DFT results

Na2 Pd1 S2 (Cmc21) by r2SCAN+rVV10 → formation energy -0.99 eV/atom
In1 Ni2 Zr2 (P4/mbm) by r²SCAN → formation energy -0.55 eV/atom
MgMn2Si2 (I4/mmm) by r²SCAN → formation energy -0.17 eV/atom
Co2 Ga4 Mn1 (P4/mmm) by r²SCAN → formation energy -0.19 eV/atom
Bi1 Pt2 Te3 (P-3m1) by r2SCAN+rVV10 → formation energy -0.39 eV/atom
Al2 Co3 Hf1 (P-3m1) by r²SCAN → formation energy -0.51 eV/atom
V2SiO4 (Fd-3m) by r2SCAN+U → formation energy -2.61 eV/atom
Ge2Te3 (P-31m) by HSE → formation energy -0.03 eV/atom
B4 Sc1 Y1 (P6/mmm) by r²SCAN → formation energy -0.75 eV/atom
MgBeSn2P4 (I-4) by r²SCAN → formation energy -0.33 eV/atom
Cd1 P1 Sb1 (P3m1) by optB86b-vdW → formation energy 0.10 eV/atom
Na1 O3 (Imm2) by r2SCAN+U → formation energy -0.73 eV/atom